r2SCAN+rVV10 run on low-cristobalite SiO2(101) (NH2 coverage: 4.9 nm⁻²), band of the scissor of NH2 bonded to Si (one mode per cell) at the reacting site before the step N-H* + SiMe3(NMe2) → N-SiMe3* + HNMe2, cell area 1.6 nm² (remark: not checked against measurements; one of several forms of this termination) finished: surface-normal component of the infrared intensity per cell = 35 km/mol
rev-vdW-DF2 run on pristine Si(001)(2×1), band of the Si-H stretch of SiH bonded to C and two Cl (one mode per cell) at the reacting site after the step SiH2Cl2(g) → SiHCl2* + H* (at the two atoms of one dimer (bare Si and bare C)), cell area 2.4 nm² (remark: not checked against measurements; the product may have lower forms) finished: surface-normal component of the infrared intensity per cell = 0.4 km/mol